Computed values

Task: estimate the HSE06 result for the complex formed by a carbon-for-oxygen substitution and a carbon-for-oxygen substitution in hafnium oxide (HfO₂) in No. 29 (charge -1, spin 1/2, on the O site with 4 Hf at a mean 2.18 Å and the O site with 4 Hf at a mean 2.18 Å, about C1 symmetry, nucleus: O with 4 Hf at 2.12 to 2.22 Å, 2.83 Å from the atom with the most spin) (remark: the electron may be partly the host's own).
Answer: isotropic part of the ¹⁷O hyperfine tensor -6.41 MHz, A_dip(¹⁷O) (A∥ = A_iso + 2A_dip) -1.61 MHz, ¹⁷O NQCC -1.41 MHz, EFG asymmetry (Vxx − Vyy)/Vzz 0.66, net spin within the atom's Voronoi cell 0.011 electrons and net s-electron spin within the atom's projector augmented-wave sphere 0.001 electrons